## TiZr₃S₆Se₂ (No. 166)
r²SCAN results
enthalpy of formation: -1.66 eV per atom

## InGa₇Te₂Se₆ (No. 156)
HSE06+D3(BJ) results
remark: doubtful: it includes the strain energy of another functional's geometry
enthalpy of formation: -0.55 eV per atom

## Ti₆CrCo₅ (No. 65)
GGA-PBEsol results
enthalpy of formation: -0.38 eV per atom

## UFe5Si3 (P4/mmm)
PET-OMat-S (machine-learned potential) results
enthalpy of formation: -0.44 eV per atom

## Na₃PO₄ (No. 121)
SevenNet-0 (machine-learned potential) results
enthalpy of formation: -2.20 eV per atom
expt.: Na3PO4 (P-421c): formation enthalpy = -1917.4 kJ/mol, or -2.4841 eV/atom (298 K)

## AgSnBi (No. 107)
r2SCAN+rVV10 results
enthalpy of formation: 0.15 eV per atom

## U₂PdC₂ (No. 139)
DFT-LDA results
enthalpy of formation: -0.07 eV per atom

## CoNi₄ (No. 139)
HSE results
remark: doubtful: it includes the strain energy of another functional's geometry
enthalpy of formation: -0.04 eV per atom

## NaC (No. 142)
r²SCAN results
enthalpy of formation: 0.05 eV per atom
expt.: formation enthalpy = 4.1 kcal/mol for Na2C2, or 0.0444 eV/atom

## NaLi₃Nb₄O₁₂ (No. 229)
r2SCAN+rVV10 results
enthalpy of formation: -2.72 eV per atom

## NbSn3S3Se5 (Pm)
PET-OMat-S (machine-learned potential) results
remark: doubtful: it includes the strain energy of another functional's geometry
enthalpy of formation: -0.44 eV per atom

## Ba₂TlO₃F (No. 129)
SevenNet-l3i5 (machine-learned potential) results
enthalpy of formation: -2.21 eV per atom